DFT results

With LDA, we obtain for In4GaNAs4(100) (space group No. 82) (9.1 Å thick layer) (remark: doubtful: it includes the strain energy of another functional's geometry) a surface energy γ of 1.0 J/m^2.
With PBEsol, we obtain for Zr6GeSb2(10-10) (space group No. 189) (19.5 Å thick layer) a work function φ of 3.8 eV.
With HSE06, we obtain for the (10-11) surface plane of barium strontium antimonide Ba2SrSb2 (space group No. 164) (12.3 Å thick layer) (remark: doubtful: it includes the strain energy of another functional's geometry) a surface energy γ of 0.4 J/m^2.
Calculations on v_Sb⁰ in gold silver antimonide AuAgSb (space group No. 216) (24-atom supercell, elemental reference states) with PET-OMAD-S (machine-learned potential) yield a ΔEf of 1.8 eV.
With r2SCAN+rVV10, we obtain for Bi_Pb (site 1 of 2) in magnesium lead sulfide Mg2Pb3S5 (space group No. 12) (substituted fraction x = 1/12) (remark: doubtful) a total magnetization of the cell of 0.334 μ_B and a largest atomic spin magnetic moment of 0.029 μ_B.
Calculations on the calcium silver selenide CaAg2Se2 (space group No. 164) with PET-OMat-S (machine-learned potential) yield a bulk modulus K of 51 GPa.
Calculations on Cd_In (next to 2 Sb and 2 Te) in AgIn3Sb2Te2 (space group No. 115) (substituted fraction x = 1/12) with r2SCAN yield a substitutional energy of 0.4 eV.
Calculations on v_P⁰ (site 2 of 4) in InGa6P4As3 (space group No. 8) (42-atom supercell, elemental reference states) with HSE06 (remark: doubtful: it includes the strain energy of another functional's geometry) yield a ΔEf of 3.9 eV.